First-principles data

At the DFT-r2SCAN level, GdAgW2O8 (C2/m) shows an average electron effective mass of 2.10 m_e.
At the r2SCAN+rVV10 level, C16H15NOS (Cc) shows a main component V_zz of the EFG tensor at O of -14.9 ×10²¹ V/m², an O-site field-gradient asymmetry parameter of 0.28, a magnitude of e²qQ/h at the O site of 9.24 MHz, a highest nuclear quadrupole resonance frequency of oxygen of 2.73 MHz, a main component V_zz of the EFG tensor at N of -8.64 ×10²¹ V/m² and a N-site field-gradient asymmetry parameter of 0.14.